At the r2SCAN meta-GGA level, La2Pd6B (21-31) (R-3m) shows a workfunction of 3.90 eV. According to r2SCAN meta-GGA, BeCoAlO4 (Pnma) has a net spin moment of 0.00 μB per atom. According to r2SCAN meta-GGA, Sr2Ge (111) (Fm-3m) has an ionisation energy of 2.45 eV. At the DFT-LDA level, AuScHf2N2 (P63/mmc) shows an atomic volume of 13.7 A^3/atom. At the r2SCAN meta-GGA level, AgAu3Sc4O8 (10-10) (P63/mmc) shows a surface energy per unit area of 0.90 J m-2. At the r2SCAN+rVV10 level, Cs3In2B4N4 (P3m1) shows a bulk modulus B of 29 GPa. According to r2SCAN meta-GGA, the point defect H_{i} in Mg2WMoN4 (Pmmn) has an E_bind (single H interstitial) of -2.79 eV, a relaxation volume of one H interstitial of 4.1 Å^3 and a change in total magnetization of the cell upon insertion of one H atom of 1 Bohr magnetons. As measured, GeS (alpha-SnS type, Pnma) has a bulk modulus of 40.7 GPa. According to r2SCAN+rVV10, GeS (P213) has a bulk modulus B of 33 GPa.